First-principles data

| crystal | space group | system | method | result |
|---|---|---|---|---|
| SiH4 | I-43m, cubic | at 1 GPa | HSE06+D3 | average volume per atom 11.7 Å³/atom |
| CuRhAl12 | R-3, rhombohedral | - | GGA-PBEsol | electronic DOS in a window of about ±0.4 eV centered on the Fermi energy 0.368 states/eV per atom |
| Pb2CdSnS4 | R-3m | - | r²SCAN | formation energy per atom -0.62 eV per atom |
| IrRu | I41/amd, tetragonal | - | PBEsol+DMFT | largest lasting magnetic moment of any d shell in the paramagnetic regime 0.094 μB; maximum instantaneous local moment of a d shell 1.570 μB; mass enhancement m*/m 1.113 |
| Ni4Cd3Al | I4/mmm, tetragonal | - | r²SCAN | average volume per atom 14.0 Å³/atom |
| TaTiMn4B2 | Amm2 | +2.4% uniaxial strain along [100], other dimensions held | GGA-PBEsol | mean nearest-neighbour distance 2.171 Å; shortest B–neighbor distance in the first coordination shell 2.100 Å; longest center-to-vertex distance in the B coordination polyhedron 2.507 Å |
| CrSn2 | P6222 | - | optB88-vdW | electronic DOS in a window of about ±0.2 eV centered on the Fermi energy 0.734 states/eV per atom; spin polarization P close to the Fermi level 13.11 %; maximum spin magnetic moment on a single atom 2.630 μB |
| Sb4SSeTe4 | - | two-dimensional crystal, +2% uniaxial strain along a shortest lattice vector | r²SCAN | effective mass of electrons 0.13 m_e |
| CrTiTaC3 | Imm2, orthorhombic | - | r²SCAN | formation energy per atom -0.59 eV per atom |
| CsPH | P1 | - | PBEsol+D3 | computed band gap Eg 1.76 eV |
| Pb2HgS2Br2 | C2/m, monoclinic | - | SCAN+rVV10 | formation energy per atom -0.72 eV per atom |
| HgAlBSnO6 | R3, rhombohedral | - | DFT-LDA | computed band gap Eg 1.44 eV |